Q: What does the study of a defect (r2SCAN+rVV10, against HSE06's band edges) give for a hydrogen interstitial defect (H_i) in Cu2HgTeI2 (space group P31, trigonal)?
A: The defect's formation energy in mid-gap, under the growth that favours it is 1.61 eV.

Task: estimate the hybrid DFT (HSE06) result for GaRhTeO6 (space group P42nm, tetragonal).
Answer: calculated least direct gap 2.51 eV

Task: estimate the hybrid DFT (HSE06) result for Cu2CdO4 (space group P2/c, monoclinic).
Answer: calculated band gap 1.66 eV

Q: What does DFT (r2SCAN) give for Ti3C2As (space group P63/mmc)?
A: The bulk modulus is 203 GPa.

Q: What does DFT (r2SCAN) give for silicon ditelluride (SiTe2) (space group P21/c, monoclinic)?
A: The electronic permittivity by r2SCAN is 7.26.

Q: What does hybrid DFT (HSE06) give for ordered InTe0.5Se0.5 (space group R3m, rhombohedral)?
A: The calculated band gap is 0.94 eV.

Task: estimate the DFT (r2SCAN) result for Fe5Sn7 (space group I4mm, tetragonal).
Answer: bulk modulus 65 GPa

Task: estimate the DFT (r2SCAN) result for Zr2TiSi (space group P42/n, tetragonal).
Answer: net moment 0.00 μB per atom

Task: estimate the DFT (r2SCAN) result for Al24ZrGe4TcO48 (space group P2).
Answer: shear modulus 103 GPa and Young's modulus 262 GPa

Task: estimate the r2SCAN+rVV10 result for Th2CdZnAs2N2 (space group Pccm, orthorhombic).
Answer: energy of formation -1.30 eV per atom

Q: What does DFT (r2SCAN) give for NaSr4GeSe4 (space group P-4)?
A: The shear modulus is 21 GPa and the Young's modulus is 53 GPa.

Q: What does r2SCAN+rVV10 give for Ba8Sb5I (space group I-4)?
A: The calculated least direct gap is 1.23 eV.

Task: estimate the DFT (r2SCAN) result for EuAl35ON35 (space group P3m1).
Answer: energy of formation -1.62 eV per atom

Task: estimate the DFT (r2SCAN) result for TaMoAu (space group C2/m, monoclinic).
Answer: calculated band gap 0.00 eV

Q: What does hybrid DFT (HSE06) give for Zn4Fe2Al3Ta3N12 (space group Pc, monoclinic)?
A: The calculated least direct gap is 2.38 eV and the calculated band gap with spin-orbit coupling is 2.37 eV.

Q: What does vdW-DF3-opt2 give for In3W4Se11 (space group P321, trigonal)?
A: The density is 7.57 g/cm³ and the energy above competing phases is 23 meV/atom.